Calculated properties

| formula | space group | case | theory | remark | result |
|---|---|---|---|---|---|
| As1 F8 Sc1 | No. 62 | - | r2SCAN+rVV10 | - | volume per atom 14.4 Å3/atom |
| Cu2 In1 La1 O5 | No. 7 | - | DFT-r2SCAN | - | computed energy band gap 1.35 eV |
| Ag1 F8 Sb1 | No. 2 | - | optB86b-vdW | - | density 4.46 g/cm^3; energy relative to competing phases 18 meV atom⁻¹ |
| Co1 Pt2 Te4 | No. 164 | - | r2SCAN+rVV10 | - | density 9.94 g/cm^3; energy relative to competing phases 31 meV atom⁻¹; cohesive energy (E_coh) 4.23 eV per atom; D(EF) 0.50 per eV per atom |
| Li24 O29 Zr6 | No. 8 | start: r²SCAN | GW (G0W0 from r2SCAN) | - | computed energy band gap 5.66 eV |
| Li1 N2 O1 Sc1 Zr1 | No. 44 | - | r2SCAN+rVV10 | - | net spin moment 0.00 Bohr magnetons per atom |
| Al1 In1 O1 | No. 143 | - | DFT-r2SCAN | - | E_f -1.76 eV per atom |
| Al12 C12 V1 Y3 | No. 164 | - | DFT-r2SCAN | - | volume per atom 12.1 Å3/atom |
| Ba2 Mo1 O6 Zr1 | No. 8 | - | r2SCAN+U | - | K0 167 GPa |
| C1 Co1 Y1 | No. 63 | - | DFT-r2SCAN | - | density 5.47 g/cm^3; cohesive energy (E_coh) 5.67 eV per atom; D(EF) 0.339 per eV per atom |
| Ni5SbS2 | I4/mmm | - | DFT-r2SCAN | - | K0 40 GPa |
| Hg1 I4 Li2 Zn1 | No. 121 | - | DFT-r2SCAN | - | density 4.50 g/cm^3; energy relative to competing phases 104 meV atom⁻¹; cohesive energy (E_coh) 2.12 eV per atom |
| ordered Sc₀.₆In₀.₄N | No. 12 | - | DFT-r2SCAN | - | density 6.07 g/cm^3; energy relative to competing phases 111 meV atom⁻¹; cohesive energy (E_coh) 5.32 eV per atom |
| FeNiSi | P63/mmc | - | DFT-r2SCAN | - | density 7.07 g/cm^3; cohesive energy (E_coh) 5.01 eV per atom; D(EF) 0.491 per eV per atom |
| MgIn2S4 | Fd-3m | - | DFT-r2SCAN | - | computed energy band gap 2.20 eV |
| PtTi2Te4 | P21/m | - | r2SCAN+rVV10 | the magnetic order is undecided | net spin moment 0.28 Bohr magnetons per atom |
| LaTi4Sb12 | Im-3 | - | DFT-r2SCAN | - | density 6.35 g/cm^3; energy relative to competing phases 202 meV atom⁻¹; cohesive energy (E_coh) 3.41 eV per atom; D(EF) 0.72 per eV per atom |
| I6 Na2 Te1 | No. 149 | - | DFT-HSE06 | - | computed energy band gap 2.65 eV |
| Fe1 O2 Rb1(210) slab | No. 33 | - | r2SCAN+U | - | surface energy per unit area 0.89 J/m2 |
| Mg2 Se4 W1 | No. 12 | - | r2SCAN+rVV10 | - | computed minimum direct band gap 0.42 eV |
| CaBe(CO3)2 | C2 | - | G0W0 from r2SCAN, before the exciton | - | computed fundamental gap from G0W0 without electron–hole interaction 8.97 eV |
| Co2 H1 Mn1 O6 | No. 8 | - | r2SCAN+rVV10 | - | density 5.44 g/cm^3; energy relative to competing phases 22 meV atom⁻¹; cohesive energy (E_coh) 4.76 eV per atom |
| Fe6 In1 Sn1(21-30) slab | No. 187 | - | DFT-r2SCAN | - | surface energy per unit area 1.48 J/m2 |
| Ge1 Mn1 Ti6 | No. 51 | - | DFT-r2SCAN | - | density 5.23 g/cm^3; energy relative to competing phases 48 meV atom⁻¹; cohesive energy (E_coh) 4.64 eV per atom; D(EF) 0.75 per eV per atom |